Calculated properties

[HSE] ZrAgZn2 [Fm-3m]: average volume per atom = 16.9 Å3/atom
[PET-OMAD-S+D3(BJ) (machine-learned potential)] Hg7S6Se [R3m]: bulk modulus B0 = 62 GPa
[HSE] Fr2MoOI5 [I4mm], -3% uniaxial strain along [110] (remark: not the ground state; without LO-TO splitting): highest Γ-point phonon frequency = 1025 cm-1
[M06] InGeS3 [C2/m]: calculated E_gap = 2.06 eV